Computed values

Within RPBE, a (110) slab of intermetallic Pd4Ag3 (space group No. 71) (slab: large) is found to have a DFT-RPBE adsorption energy E_ads of H of -0.38 eV, a DFT-RPBE adsorption energy E_ads of S of -0.899 eV and a DFT-RPBE ΔΔE_ads(H − S) of 0.51 eV.

A (100) slab of hafnium nickel germanide (HfNi3Ge2) (space group No. 12) was studied in RPBE, where its DFT-RPBE adsorption energy E_ads of H equals -0.67 eV, its DFT-RPBE adsorption energy E_ads of Cl equals -1.70 eV and its DFT-RPBE ΔΔE_ads(H − Cl) equals 1.03 eV.

Within RPBE, intermetallic YCoGa5 (space group No. 123) (remark: −0.27 eV on another face) is found to have a DFT-RPBE adsorption energy E_ads of H of 0.14 eV.

Within RPBE, a (130) slab of hafnium titanium carbide (HfTi2C) (space group No. 65) is found to have a DFT-RPBE adsorption energy E_ads of H of -1.15 eV.

A (11-20) slab of intermetallic FeCo3Al2 (space group No. 164) (slab: large) was studied in RPBE, where its DFT-RPBE adsorption energy E_ads of H equals -0.65 eV, its DFT-RPBE adsorption energy E_ads of N equals -0.47 eV and its DFT-RPBE ΔΔE_ads(H − N) equals -0.179 eV.

Within RPBE, a (111) slab of rhodium tin antimonide (Rh6SnSb) (space group No. 225) is found to have a DFT-RPBE adsorption energy E_ads of H of -0.54 eV, a DFT-RPBE adsorption energy E_ads of O of 0.94 eV and a DFT-RPBE ΔΔE_ads(H − O) of -1.48 eV.

Within RPBE, the (201) surface of Zr4N5 (space group C2/m) is found to have a DFT-RPBE adsorption energy E_ads of H of -0.388 eV.

A (0001) slab of Zr2PSe2 (space group No. 166) was studied in RPBE, where its DFT-RPBE adsorption energy E_ads of H equals 0.94 eV.

Within RPBE, NiAs-type PtSb is found to have a DFT-RPBE adsorption energy E_ads of H of 0.07 eV, a DFT-RPBE adsorption energy E_ads of S of 0.06 eV and a DFT-RPBE ΔΔE_ads(H − S) of 0.01 eV.

A (011) slab of MnP-type PtSi was studied in RPBE, where its DFT-RPBE adsorption energy E_ads of H equals -0.607 eV, its CO adsorption energy (RPBE) equals -0.40 eV and its RPBE-calculated ΔE_ads(H) − ΔE_ads(CO) equals -0.21 eV.

Within RPBE, potassium bismuth selenide (K3BiSe3) (space group No. 198) (remark: relaxed again to an a axis 6% longer than its try's) is found to have a DFT-RPBE adsorption energy E_ads of H of 0.79 eV.

A (100) slab of zirconium oxide (Zr5O2) (space group No. 15) was studied in RPBE, where its DFT-RPBE adsorption energy E_ads of H equals -0.929 eV.